DFT results

Mg2Cu (I4/mcm), slab: large / RPBE / RPBE adsorption energy of OH -1.45 eV
TiAl2Ge (112) (P42/mmc) / RPBE / RPBE adsorption energy of OH -1.20 eV / energy of chlorine adsorption with the revised Perdew–Burke–Ernzerhof (RPBE) functional -1.56 eV / RPBE-calculated ΔE_ads(Cl) − ΔE_ads(OH) -0.36 eV
Mn2C (011) (Pnnm), slab: large / RPBE / RPBE adsorption energy of OH -0.67 eV
CsTa14Si14N35 (0001) (P-6), slab: large / RPBE / RPBE adsorption energy of OH 0.51 eV / RPBE adsorption energy of H2O -0.51 eV / RPBE adsorption energy difference (OH minus H2O) 1.02 eV
Cu2AuTe3 (Cmcm), (010) surface, slab: large / RPBE / RPBE adsorption energy of OH 1.30 eV / RPBE adsorption energy of OOH 4.51 eV / RPBE adsorption energy difference (OH minus OOH) -3.21 eV
Co4AgSb12 (100) (Im-3), slab: large / RPBE / RPBE adsorption energy of OH 0.02 eV / RPBE adsorption energy of OOH 3.40 eV / RPBE adsorption energy difference (OH minus OOH) -3.38 eV
PdRuO4 (100) (Cmmm) / RPBE / RPBE adsorption energy of OH 1.17 eV
Cs2Pd3S4 (001) (Fmmm), slab: large / RPBE (remark: relaxed again to a c axis 13% longer than its try's) / RPBE adsorption energy of OH 1.87 eV / RPBE adsorption energy of OOH 4.40 eV / RPBE adsorption energy difference (OH minus OOH) -2.53 eV
Hf5NbC6 (131) (C2/m), slab: large / RPBE / RPBE adsorption energy of OH -0.20 eV
Zn2Hf4N3 (0001) (P-3m1), slab: large / RPBE / RPBE adsorption energy of OH -0.38 eV
Mg2BeB5 (R-3m), (0001) surface, slab: large / RPBE / RPBE adsorption energy of OH -1.63 eV
pyrite-type RhTe2 (100), slab: large / RPBE / RPBE adsorption energy of OH 0.83 eV / RPBE adsorption energy of OOH 3.98 eV / RPBE adsorption energy difference (OH minus OOH) -3.14 eV
Ca8Ni3Au5 (001) (Cmm2) / RPBE / RPBE adsorption energy of OH -1.35 eV
Pd3As2Se4 (Pbca), (001) surface, slab: large / RPBE (remark: relaxed again to a volume 9% larger than its try's) / RPBE adsorption energy of OH 1.25 eV / RPBE adsorption energy of OOH 4.36 eV / RPBE adsorption energy difference (OH minus OOH) -3.1 eV
MnCo (001) (P4/nmm) / RPBE / RPBE adsorption energy of OH -0.72 eV
Co3Ni (0001) (P63/mmc), slab: large / RPBE / RPBE adsorption energy of OH -0.17 eV / RPBE adsorption energy of NH3 -0.45 eV / RPBE adsorption energy difference (OH minus NH3) 0.28 eV
NiCu2 (Immm) / RPBE (remark: +0.12 eV on another face) / RPBE adsorption energy of OH 0.33 eV
pyrochlore Bi2Rh2O7 (111), slab: large / RPBE / RPBE adsorption energy of OH 0.44 eV / RPBE adsorption energy of OOH 3.42 eV / RPBE adsorption energy difference (OH minus OOH) -2.98 eV
Pd2B (Pnnm), (110) surface / RPBE / RPBE adsorption energy of OH -0.41 eV
Sc2ZnSbI (0001) (R-3m), slab: large / RPBE / RPBE adsorption energy of OH -0.22 eV / RPBE adsorption energy of OOH 3.89 eV / RPBE adsorption energy difference (OH minus OOH) -4.1 eV
Ga2Al7 (R-3m), (0001) surface / RPBE / RPBE adsorption energy of OH 0.32 eV
Au2AlGe3As (001) (Pmma), slab: large / RPBE / RPBE adsorption energy of OH 1.03 eV
ScHfAsP (001) (P4/nmm), slab: large / RPBE / RPBE adsorption energy of OH -0.42 eV / RPBE adsorption energy of H2O -0.37 eV / RPBE adsorption energy difference (OH minus H2O) -0.05 eV
Y13HfGe7Se7 (3-1-24) (R3) / RPBE / RPBE adsorption energy of OH -1.34 eV / RPBE adsorption energy of CO -1.11 eV / RPBE adsorption energy difference (OH minus CO) -0.23 eV
CaCu7O12 (110) (Im-3), slab: large / RPBE (remark: relaxed again to a volume 8% larger than its try's) / RPBE adsorption energy of OH 0.98 eV / RPBE adsorption energy of OOH 4.08 eV / RPBE adsorption energy difference (OH minus OOH) -3.1 eV
Cu7Ga8Se16 (P-4) / RPBE (remark: relaxed again to a volume 10% larger than its try's) / RPBE adsorption energy of OH 0.35 eV
RhZnSb (111) (F-43m) / RPBE / RPBE adsorption energy of OH 0.16 eV
CuSbSe (110) (Pmn21) / RPBE / RPBE adsorption energy of OH 0.44 eV / RPBE adsorption energy of OOH 3.82 eV / RPBE adsorption energy difference (OH minus OOH) -3.38 eV